Calculated properties

When CuIrS2 (space group P2_1/m, no. 11) is calculated with DD-r²SCANH, the calculated largest energy gap near the Fermi level is 1.624 eV and the calculated ε(lowest unoccupied) − ε(highest occupied) is 1.624 eV.
We ran B1WC on Mo substituting for Si in diamond cubic Si (space group Fd-3m) (1 in 54) and found that its calculated largest energy gap near the Fermi level is 1.382 eV, its calculated ε(lowest unoccupied) − ε(highest occupied) is 1.382 eV, its cell spin magnetic moment is 2 Bohr magnetons and its largest local magnetic moment (spin contribution) is 1.465 Bohr magnetons. Experiment gives undoped Si (diamond, Fd-3m) a band gap of 1.14 eV.